Q: What does r2SCAN give for the Ru₂Si/In₂AsP(110) interface?
A: The specific interface energy γi is 0.948 J/m^2.

Task: estimate the r2SCAN result for IrGe on CdSe(0001).
Answer: specific interface energy γi 0.997 J/m^2

Task: estimate the r2SCAN result for the Y₃Ge₅/ZnSe(001) interface.
Answer: specific interface energy γi -0.961 J/m^2

Q: What does r2SCAN give for the Ga/Si(111) interface?
A: The specific interface energy γi is 0.671 J/m^2.

Q: What does r2SCAN give for the Er₃Si₅/CdS(000-1) interface?
A: The specific interface energy γi is -1.44 J/m^2.

Q: What does r2SCAN give for the Ir/CdZnTe₂(110) interface?
A: The specific interface energy γi is 1.43 J/m^2.

Task: estimate the r2SCAN result for the Cd/InP(100) interface.
Answer: specific interface energy γi 0.434 J/m^2

Task: estimate the r2SCAN result for the Pd₂Si/In₂AsP(001) interface.
Answer: specific interface energy γi 0.751 J/m^2

Task: estimate the r2SCAN result for the Au/InP(110) interface.
Answer: specific interface energy γi 0.507 J/m^2

Task: estimate the r2SCAN result for the Dy/BeTe(110) interface.
Answer: specific interface energy γi -2.04 J/m^2

Task: estimate the r2SCAN result for the Nb/InP(100) interface.
Answer: specific interface energy γi -0.581 J/m^2

Task: estimate the r2SCAN result for the Lu/ZnS(001) interface.
Answer: specific interface energy γi -3.82 J/m^2